Crystal, Symmetry, System, measured, Method, Calculated smallest direct gap [eV]
RhAlBr6, C2, -, -, DD-RSH-CAM, 4.317
BaCu2HfS4, I222, on the lattice of BaCu2HfSe4, -, HSE06, 2.797
Li2H6PtO6, P-3, -0.75% biaxial strain in the (0001) plane, -, GW (G₀W₀@HSE06), 6.153
monoclinic Si, C2/m, uniaxial strain ∥ [100]: -1%, "unstrained Si (phase not stated): smallest direct gap = 3.4 eV (4.2 K, at the Γ point)", HSE06, 1.096
Al4SnSiSe2, I-4, -, -, r2SCAN, 1.480
Be5STe4, R3m, -, -, HSEsol, 2.658
BaYSe2F, P4/mmm, -, -, PBEsol0, 3.299
tetragonal Li2BeGeSe4, I-4, -, -, PBEsol, 2.182